| formula | system | theory | remark | transition level above valence band of InP (-1/-2) [eV] | transition level below conduction band of InP (-1/-2) [eV] | transition level above valence band of amorphous HfO2 (-1/-2) [eV] | transition level below conduction band of amorphous HfO2 (-1/-2) [eV] |
|---|---|---|---|---|---|---|---|
| phosphorus vacancy near the interface of HfO2 with the In-terminated (001) surface of InP | 4.9 Å into the InP from interface 2, the lower cation-terminated (001) face of InP against HfO2, at a site bonded to 4 In | HSE | one site in one model; one charge is only metastable; this method missed its lab check | 1.66 | -0.34 | 3.18 | 2.37 |